DD-PBE0 on HSE06 geometries run on monoclinic HfO2, Ta-Al pair (Ta_{Hf}–Al_{Hf}), charge +1, spin 1/2, about C1 symmetry, nucleus: Hf with 7 O at 2.03 to 2.31 Å, 2.31 Å from the atom with the most spin (remark: a lower, rearranged state exists; the isotropic part lacks core polarization) finished: isotropic ¹⁷⁷Hf hyperfine coupling a = -13.8 MHz, axial ¹⁷⁷Hf hyperfine coupling b (A∥ = a + 2b) = -0.75 MHz